Computed values

Calculations on Be substituting for Al (site 1 of 2) in D022 NbAl3 (I4/mmm) (3.7% Be) with r2SCAN+rVV10 yield a density of states within about 0.4 eV of the Fermi level of 0.198 states/eV per atom.
Calculations on niobium substituting for palladium (NbPd) in tetragonal TiPd$_2$ intermetallic (I4/mmm) (1 in 18) with PBEsol yield a density of states within about 0.4 eV of the Fermi level of 0.749 states/eV per atom.
With HISS, we obtain for orthorhombic Ag$_2$La$_4$HgSn intermetallic (Pmmm) a volume of 29.5 Å³/atom.
With HSE06, we obtain for orthorhombic Y$_3$SbO$_7$ (Cmcm) a lattice constant a of 7.410 Å, a lattice constant b of 10.47 Å and a lattice constant c of 7.443 Å.
Calculations on monoclinic ZnCd$_5$S$_2$SeTe$_3$ (Cm) with OFR2 yield a hole mass (harmonic mean over directions) of 0.210 m_e and an energy of mixing from Cd6S2SeTe3 and Zn6S2SeTe3 in the Cm structure of 7.460 meV/atom.
With PBEsol+DMFT, we obtain for the (110) face of orthorhombic manganese gallium boride MnGaB (Cmmm) (11.1 Å film) a largest lasting moment of a d shell in the paramagnet of 2.454 μB and a largest instantaneous moment of a d shell of 2.901 μB.
Calculations on a 2D sheet of rhombohedral zirconium niobium sulfide Zr$_3$NbS$_8$ (R$\bar{3}$m) (2 layers) with rVV10 yield a density of states within about 0.2 eV of the Fermi level of 0.424 states/eV per atom.
With PBEsol+D3(BJ), we obtain for a neutral Al-on-Sb antisite (site 2 of 2) in Al7As4Sb3 (Imm2) (28-atom cell, from the pure elements) (remark: doubtful: it includes the strain energy of another functional's geometry) a defect formation energy of 2.75 eV.
With r2SCAN, we obtain for trigonal cesium magnesium chromium hydride Cs$_2$MgCrH$_6$ (P$\bar{3}$m1) a shear modulus (Hill average) of 11.83 GPa, a Young's modulus (Hill average) of 29.71 GPa, an elastic constant C11 of 32.23 GPa, an elastic constant C12 of 13.37 GPa, an elastic constant C13 of 1.26 GPa and an elastic constant C33 of 98.50 GPa.
Calculations on neutral selenium on the sulfur site (SeS) (site 2 of 3) in a sheet of NbWS$_3$Se (36-atom cell, from the pure elements) with r2SCAN yield a defect formation energy of 0.42 eV.
With PBEsol, we obtain for monoclinic scandium zirconium antimonide Sc$_5$ZrSb$_6$ (C2/m) a density of states within about 0.4 eV of the Fermi level of 0.310 states/eV per atom.
Calculations on the (11-20) surface of CaTlSbCl6 (P312) (14.0 Å film) with HSE06 yield an ionization energy of 7.18 eV.